Calculated properties

With PBE0-D3(BJ)//ωB97X-D3(BJ), we obtain for gaseous In(O2CH)2 (name: bis(formato)indium) (remark: not checked against measurements) a vertical ionization energy of 8.59 eV, an adiabatic ionization energy of 7.49 eV, a vertical electron affinity of 1.97 eV, an EA_ad of 2.80 eV and a vertical detachment energy of the anion of 3.44 eV.
Calculations on gaseous RuMeCl3 (name: trichloro(methyl)ruthenium) with r2SCAN-D4//ωB97X-D3(BJ) (remark: not checked against measurements; a ground state's spin is unsure) yield a vertical ionization energy of 8.74 eV, an adiabatic ionization energy of 8.68 eV, a vertical electron affinity of 2.32 eV, an EA_ad of 3.00 eV and a vertical detachment energy of the anion of 3.06 eV.
Calculations on gaseous PO(OH) (name: hydroxooxophosphorus) with ωB97M-V//ωB97X-D3(BJ) (remark: not checked against measurements) yield a vertical ionization energy of 11.20 eV, an adiabatic ionization energy of 10.97 eV, an EA_ad of 0.24 eV and a vertical detachment energy of the anion of 0.53 eV.
Calculations on gaseous OsOF (name: fluorooxoosmium) with CCSD(T)//ωB97X-D3(BJ) (remark: not checked against measurements) yield a vertical ionization energy of 9.43 eV, a vertical electron affinity of 2.81 eV, an EA_ad of 2.89 eV and a vertical detachment energy of the anion of 2.90 eV.
With ωB97M-V//ωB97X-D3(BJ), we obtain for gaseous SiClBr2I (name: dibromochloroiodosilane) a vertical ionization energy of 9.97 eV and an adiabatic ionization energy of 9.71 eV.
With B2GP-PLYP-D3(BJ)//ωB97X-D3(BJ), we obtain for gaseous BCl(NMe3) (name: chloro(trimethylamine)boron) (remark: not checked against measurements) a vertical ionization energy of 6.59 eV and an adiabatic ionization energy of 5.83 eV.
Calculations on gaseous InCl2(dmae) (name: dichloro(2-dimethylaminoethoxo)indium) with B2GP-PLYP-D3(BJ)//ωB97X-D3(BJ) (remark: not checked against measurements) yield a vertical ionization energy of 9.62 eV, an adiabatic IE with rearrangement upon ionization of 8.66 eV, an EA_ad of 1.17 eV and a vertical detachment energy of the anion of 2.42 eV.
Calculations on gaseous PHMe (name: hydrido(methyl)phosphorus) with PBE0-D3(BJ)//ωB97X-D3(BJ) (remark: not checked against measurements) yield a vertical ionization energy of 8.96 eV, an adiabatic ionization energy of 8.80 eV, a vertical electron affinity of 0.69 eV, an EA_ad of 0.75 eV and a vertical detachment energy of the anion of 0.77 eV.